First-principles data

## ε-InSe
r²SCAN+rVV10 results
cell volume per atom: 29 A^3/atom

## Ba6 Cu1 Pt1 (Amm2, No. 38)
r2SCAN meta-GGA results
width of the photon-energy interval showing hyperbolic behaviour: 0.00 eV
chroma √(a*² + b*²): 17
CIE L*: 78.3
color coordinate a*: -2
b*: 17
smallest eigenvalue of the plasma frequency tensor: 1.57 eV

## olivine-type Mn2SiS4
r2SCAN meta-GGA results
cutoff MFP giving half of the total lattice thermal conductivity at 300 K by the BTE with the r2SCAN meta-GGA: 35.2 nm
4-phonon to total scattering rate ratio for heat-carrying modes (phonon BTE, r2SCAN, 300 K): 8.0 %

## Ag1 Ho1 S2 (P43212, No. 96)
r²SCANh results
remark: 4f levels left out
computed Eg^dir: 2.60 eV
computed SOC-corrected band gap: 2.59 eV

## B4 Y1 (P4/mbm, No. 127), (111) facet
r2SCAN meta-GGA results
work function: 3.1 eV
observed: B4 Y1 (phase not stated): work function = 3.2 eV (1530 to 1890 K, Richardson value, powder cathode on Ta after conditioning, thermionic emission)

## Fe4 Ni5 Zn1 (Pmmm, No. 47)
r2SCAN meta-GGA results
crystallographic density Dx: 8.57 g/cm^3
energy relative to competing phases: 20 meV per atom
E_coh: 4.45 eV/atom
total density of states (TDOS) at EF: 0.51 per eV per atom

## Sc7In3 (Immm)
r²SCAN+rVV10 results
cell volume per atom: 23 A^3/atom

## Co2 La4 Sn5 (C2/m, No. 12)
r²SCAN, for the best-conducting or the mean polarisation results
remark: above a zero of ε1 at 0.45 eV that is too damped to count
first plasmon energy Ep (best-conducting or mean polarisation): 12.97 eV

## Mn1 Na2 S2 (Ibam, No. 72)
HSE06 hybrid DFT results
computed bandgap: 3.5 eV

## Ga2 O6 Sr3 (I4/mmm, No. 139)
HSEsol results
formation energy from the elements: -2.6 eV/atom

## S2 Sc4 Te1 (Cmcm, No. 63)
r²SCAN+rVV10 results
formation energy from the elements: -1.6 eV/atom

## BaAgP (P63/mmc)
strained cells' levels (r²SCAN, without spin-orbit coupling) results
CBM deformation potential E_def: 3.5 eV

## Cu2BeSiTe4 (I-42m)
HSEsol results
net magnetic moment μ: 0.0 μ_B/atom

## Ni1 V3 (Pm-3n, No. 223), (100) facet
r2SCAN meta-GGA results
surface energy: 2.9 J/m2

## Au1 I4 Rb5 (I4/mmm, No. 139), temperature: 300, bands: hse06, carriers: holes, doping: 19
derived from HSE06 and from r²SCAN's bands fitted to HSE06's (with spin-orbit coupling) results
computed SOC-corrected band gap: 3.47 eV

## O3 Si1 Sr1 (C2/c, No. 15), temperature: 300
Boltzmann equation in PET-MAD, on a structure that the potential relaxed and DFT didn't results
κC/(κP + κC) at 300 K (phonon BTE, ML potential): 13.23 %
four-phonon scattering rate normalized to the total rate for heat-carrying phonons at 300 K (BTE with MLP force constants): 7.2 %
Λ50 at 300 K (phonon BTE, MLIP): 19.7 nm
MLIP lattice thermal conductivity in the a direction at 300 K from the phonon BTE: 2.42 W/(m·K)
b-axis lattice thermal conductivity at 300 K (machine-learned interatomic potential, phonon BTE): 2.42 W/(m·K)
phonon thermal conductivity along the c axis at 300 K from the BTE with an ML potential: 2.68 W/(m·K)